[DD-RSH-CAM with spin-orbit coupling] hexagonal InGaTeSe in P-6m2, no. 187: calculated excess of the least direct gap over the band gap by DD-RSH-CAM = 0.00 eV
[DD-RSH-CAM with spin-orbit coupling] orthorhombic Zn4Si2O7(OH)2·H2O in Imm2, no. 44: calculated excess of the least direct gap over the band gap by DD-RSH-CAM = 0.26 eV
[DD-RSH-CAM with spin-orbit coupling] monoclinic Zn2Ge2SbP3 in C2, no. 5: calculated excess of the least direct gap over the band gap by DD-RSH-CAM = 0.00 eV
[DD-RSH-CAM with spin-orbit coupling] Ga4Sb2S9 in P21/m: calculated excess of the least direct gap over the band gap by DD-RSH-CAM = 0.19 eV